Calculated properties

Compound; Space group; Case; Method; Remark; Mean electron effective mass [m_e]
O₆PbSnSrZr; #216; -; r2SCAN+rVV10; doubtful; 0.39
ordered Sn₀.₇₅Ge₀.₂₅O; #8; -; rev-vdW-DF2; -; 0.32
Hf₂O₈SnZr; #38; -; LDA; -; 0.63
GaInO₃; #161; +3% biaxial strain in the (0001) plane; WC; -; 0.13
InN₇Sc₆; #166; -; optB88-vdW; -; 0.33
β-NOTa; -; -1.2% uniaxial strain along [001]; r2SCAN; -; 0.89
CdMgTe₄Zn₂; #6; -0.75% biaxial strain in the (001) plane; PBE; -; 0.10
Zn3In2GeO8; Cm; -; PBEsol; -; 0.19
TiSi2O6; C2; -; PBE; doubtful; 6.05
wurtzite aluminium phosphide; -; on the lattice of GaP; PBEsol; -; 0.32
ordered Ga₀.₂₅Al₀.₇₅N; #8; +1% biaxial strain in the (001) plane; PBEsol; -; 0.27
AlAs₂Ga₂Sb; #44; -; r2SCAN; -; 0.07
K5AgS3; P-62m; -; PBE; -; 0.32
MgZnO2; R3m; -0.75% biaxial strain in the (10-10) plane; r2SCAN; -; 0.28
Ba3ZrTi2O9; Pmm2; +1.12% shear strain between [100] and [010]; r2SCAN; doubtful: the cell may not be fully relaxed; 0.81
Al₃GaMg₂O₈; #12; -1.6% biaxial strain in the (100) plane; LDA; -; 0.34
magnesium germanium nitride; #156; -; LDA (VWN); doubtful: the gap is so narrow that the bands may be inverted; 0.12
Zn2SSe; P3m1; -1.6% biaxial strain in the (0001) plane; PBEsol; -; 0.13
Nb₂O₇Pb₂ pyrochlore; -; -2.4% biaxial strain in the (001) plane; LDA; -; 0.90
BaSrZr2O6; Cmcm; +0.8% biaxial strain in the (001) plane; PBE; -; 0.62
Ca₂H₃NO₆; #189; -; PBEsol; -; 1.83
Pb3HfTi2O9; Pmm2; -; PBE; doubtful; 1.26
calcium sulphate; #216; +2% uniaxial strain along [111], other dimensions held; PBEsol+D3(BJ); -; 0.52
CdMg₂O₆Zn₃; #8; -2.25% uniaxial strain along [001], other dimensions held; r2SCAN+D3(BJ); -; 0.25
elpasolite Cs₂F₆InK; -; +4.5% shear strain between [110] and [001]; mBJ; -; 0.87
CuRb₅Se₃; #189; +3% biaxial strain in the (11-20) plane, other dimensions held; PBE; doubtful: the gap is so narrow that the bands may be inverted; 0.21
ReO3-type aluminum trifluoride; -; -3% biaxial strain in the (001) plane; vdW-DF-cx; -; 0.57
Pb3Zn3S5Se; P3m1; on the lattice of Hg3Zn3S5Se; LDA; -; 0.48
RuIn3; P42/mnm; -; PBE; doubtful: the gap is so narrow that the bands may be inverted; 0.72
chromium(VI) oxide; #40; -; LDA; doubtful; 6.55
HgSSeZn; #160; -; revPBE; doubtful: the gap is so narrow that the bands may be inverted; 0.03
SnHfO4; P-421m; -3% uniaxial strain along [110]; PBEsol; -; 0.40